Simulation summary

Crystal  Space group  System  Theory  DOS mass of electrons mde from G0W0 quasiparticle bands [m_e]
tetragonal OSeZr  P4/nmm  start: r²SCAN, carriers: electrons  G0W0 from r²SCAN, with spin-orbit coupling where it matters, at 300 K  0.97